Computed values

cubic lithium oxide (Li$_2$O) in Fm$\bar{3}$m, [001]–[110] shear strain: +0.75%
functional: HSE06
computed minimum direct band gap: 7.125 eV

hcp yttrium in P6$_3$/mmc, (0001)-plane biaxial strain: +1.5%
functional: r²SCAN
remark: without LO-TO splitting
top zone-centre optical mode: 161 cm⁻¹

rhombohedral potassium lanthanum sulfide (KLaS$_2$) in R$\bar{3}$m
functional: PBEsol
remark: without LO-TO splitting
top zone-centre optical mode: 238 cm⁻¹

L12 titanium trialuminide in Pm$\bar{3}$m
functional: PBE
mean atomic volume: 15.7 Å^3/atom

hexagonal LaCu$_2$ in P6/mmm, under 10 GPa
functional: optB88-vdW
remark: without LO-TO splitting
top zone-centre optical mode: 225 cm⁻¹

galena (lead(II) sulfide)
functional: LDA
bulk modulus B: 65 GPa
experiment: bulk modulus 62 GPa (cubic, polycrystal, 293 K)

trigonal AgCuGe$_2$ in P$\bar{3}$m1, lattice fixed to that of AgCuSn$_2$
functional: PBE
DOS within ~0.2 eV of E$_F$: 0.390 states/eV per atom
average v$_F$: 8.072 10⁵ m/s

B2 MgSc
functional: PBEsol
bulk resistivity at room temperature: 26.6 μΩ cm